MgO, F_O–H_i, charge +1, spin 1/2, about C3v symmetry, nucleus: Mg with 1 H at 1.90 Å and 5 O at 1.99 to 2.16 Å, 1.9 Å from the atom with the most spin, mean of 3 alike
functional: r²SCAN on HSE06 geometries
remark: this charge is never the stable one; the isotropic part lacks core polarization
isotropic HFCC of magnesium-25: -0.34 MHz
axial component b of the ²⁵Mg hyperfine tensor (A∥ = A_iso + 2b): -0.88 MHz

HfSiO4 [I41/amd], Sn on Hf's site, charge +1, spin 1/2, about C1 symmetry, nucleus: O with 1 Si at 1.61 Å, 1 Sn at 2.22 Å and 1 Hf at 2.26 Å, 2.52 Å from the atom with the most spin
functional: HSE06 hybrid DFT
isotropic ¹⁷O HFCC: -3.12 MHz
¹⁷O anisotropic HFCC A_aniso (A∥ = A_iso + 2A_aniso): -8.39 MHz
nuclear quadrupole coupling constant of ¹⁷O: 4.71 MHz
nuclear quadrupole coupling asymmetry η: 0.06
integrated spin magnetization in the atom's Voronoi volume: 0.047 electrons
s-orbital spin population in the atom's PAW sphere: 0.001 electrons

amorphous mixed oxide of indium, gallium and zinc in the atomic proportions 2:3:1, In atom (neighbours O at 2.04, 2.09, 2.17, 2.21 and 2.27 Å; nearest metal Ga at 3.09 Å), undefected host, quenched structure no. 6
functional: LAK ΔSCF on r²SCAN geometries
remark: not checked against measurements; a learned potential made the glass
In 3d binding energy relative to the average for indium in the defect-free film: 0.00 eV

atomic Cl adsorbed on Al/Cu-terminated η2-CuAl(001) (axes b < c < a)
functional: optB88-vdW//rev-vdW-DF2
remark: the same calculation in rev-vdW-DF2 missed its lab check
adsorbate binding energy (negative = attractive): -4.10 eV
reaction energy of formation from gaseous HCl and gaseous H2: -1.89 eV